| crystal | symmetry | theory | result |
|---|---|---|---|
| Ir7 Sc1 | Fm$\bar{3}$m | DFT-r2SCAN | integrated solar absorptance A$_{sol}$ of an optically flat surface 24 %; Q$_{LSP}$ (−ε′/ε″) at 633 nm 0.53; power reflection coefficient at 633 nm 71 %; T$_{vis}$ (daylight, 10 nm thick film) 13 %; reflectance contrast between polarisations at 633 nm 0 points; avg. imaginary dielectric constant from band-to-band transitions (800–2500 nm) 73.8 |
| Hg3 Li2 | P4/mbm | DFT-r2SCAN | integrated solar absorptance A$_{sol}$ of an optically flat surface 23 %; Q$_{LSP}$ (−ε′/ε″) at 300 nm 1.89; power reflection coefficient at 300 nm 72 %; T$_{vis}$ (daylight, 10 nm thick film) 30 %; reflectance contrast between polarisations at 300 nm 9 points |
| KTl4 | I4/mmm | DFT-r2SCAN | integrated solar absorptance A$_{sol}$ of an optically flat surface 38 %; Q$_{LSP}$ (−ε′/ε″) at 800 nm 0.31; power reflection coefficient at 800 nm 69 %; T$_{vis}$ (daylight, 10 nm thick film) 38 %; reflectance contrast between polarisations at 800 nm 16 points; intermediate principal plasma energy normalized to the largest 1 |
| Cu3 Mg2 Si1 | P6$_{3}$/mmc | DFT-r2SCAN | integrated solar absorptance A$_{sol}$ of an optically flat surface 38 %; Q$_{LSP}$ (−ε′/ε″) at 250 nm 0.84; power reflection coefficient at 250 nm 57 %; T$_{vis}$ (daylight, 10 nm thick film) 15 % |
| BiSb2Te | R-3m | DFT-r2SCAN | integrated solar absorptance A$_{sol}$ of an optically flat surface 5 %; Q$_{LSP}$ (−ε′/ε″) at 350 nm 7.47; power reflection coefficient at 350 nm 92 %; T$_{vis}$ (daylight, 10 nm thick film) 25 %; reflectance contrast between polarisations at 350 nm 2 points |
| SrPd2Ga2 | I4/mmm | DFT-r2SCAN | integrated solar absorptance A$_{sol}$ of an optically flat surface 29 %; Q$_{LSP}$ (−ε′/ε″) at 800 nm 1.05; power reflection coefficient at 800 nm 74 %; T$_{vis}$ (daylight, 10 nm thick film) 46 %; reflectance contrast between polarisations at 800 nm 11 points |
| Al1 N3 Ti4 | P6$_{3}$/mmc | DFT-r2SCAN | integrated solar absorptance A$_{sol}$ of an optically flat surface 39 %; Q$_{LSP}$ (−ε′/ε″) at 800 nm 0.00; power reflection coefficient at 800 nm 60 %; T$_{vis}$ (daylight, 10 nm thick film) 22 %; reflectance contrast between polarisations at 800 nm 4 points; intermediate principal plasma energy normalized to the largest 0.96 |
| Al7 Ba2 Pd1 | P4mm | DFT-r2SCAN | integrated solar absorptance A$_{sol}$ of an optically flat surface 39 %; Q$_{LSP}$ (−ε′/ε″) at 633 nm 0.17; power reflection coefficient at 633 nm 59 %; T$_{vis}$ (daylight, 10 nm thick film) 21 %; reflectance contrast between polarisations at 633 nm 12 points; avg. imaginary dielectric constant from band-to-band transitions (800–2500 nm) 31.9 |